Computed values

* Cd3Zn3S4Te2 in P3m1, Cl_Te center (site 2 of 2), substituted fraction x = 1/8: r²SCAN+rVV10 substitutional energy 0.31 eV
* Sc2Te3 (scandium(III) telluride) in R-3, (11-20) slab, 3.5 Å thick film: HSEsol calculated E_g 1.59 eV
* Hf-Au-Ag compound HfAuAg in P4/mmm, (110) slab, 7.5 Å thick film: r2SCAN meta-GGA work function 4.41 eV
* NbSnTe3Se in Pm: HSE06 hybrid DFT calculated E_g 0.00 eV
* Cd2GeAs4 in Pnma: HSE06 hybrid DFT (remark: doubtful: the k-points may have missed a band edge, or a crossing of bands) calculated maximum gap around the Fermi energy 0.849 eV, calculated energy gap between occupied and unoccupied states 0.849 eV
* Ra2PbTeO6 in Fm-3m, In_Pb center, substituted fraction x = 1/4: r2SCAN meta-GGA (remark: doubtful) substitutional energy 0.33 eV
* Rh-Pt-Ag compound RhPtAg in P4/nmm: r²SCAN+rVV10 (remark: doubtful: it includes the strain energy of another functional's geometry) formation energy -0.02 eV per atom
* RbSr2O6I in R-3, Se_I center, substituted fraction x = 1/4: DFT (PBEsol) calculated maximum gap around the Fermi energy 2.311 eV, calculated energy gap between occupied and unoccupied states 0.032 eV
* Co-Ir-Al-Ga compound Co3IrAl2Ga2 in Pmmm: HSE06 hybrid DFT (remark: doubtful) formation energy -0.49 eV per atom
* strontium calcium tin telluride (Sr2CaSnTe4) in P2/m, Al_Sn center, substituted fraction x = 1/4: r2SCAN meta-GGA substitutional energy 0.83 eV
* ordered Ge3.5Si2.5C in R3m: vdW-DF3-opt2 density of states N(E) averaged over approximately E_F ± 0.4 eV 0.097 states/eV per atom
* Zr-Mo-In compound Zr4MoIn3 in P4/mmm, neutral Mo_Zr center (12-fold site), supercell of 32 atoms: r2SCAN meta-GGA density of states N(E) averaged over approximately E_F ± 0.4 eV 0.628 states/eV per atom
* ordered Sn0.25Si0.75 in C2/m: DFT (PBEsol) density of states N(E) averaged over approximately E_F ± 0.4 eV 0.200 states/eV per atom
* ordered MoS0.5SeTe0.5, Br_S center in a sheet, 25% Br doping: r2SCAN meta-GGA thickness d from the bottommost to the topmost atom 3.678 Å, average distance from the impurity site to the 3 nearest atoms 2.680 Å, change in the in-plane area per atom 1.479 %
* Ru-Ir compound RuIr3 in Pm-3m, (111) slab, 8.8 Å thick film: r²SCAN+SOC (remark: doubtful) density of states N(E) averaged over approximately E_F ± 0.2 eV 1.068 states/eV per atom
* magnesium bismuth nitride (Mg6Bi2N) in Fm-3m: PET-MAD-S 1.6 (machine-learned potential) bulk modulus B 51 GPa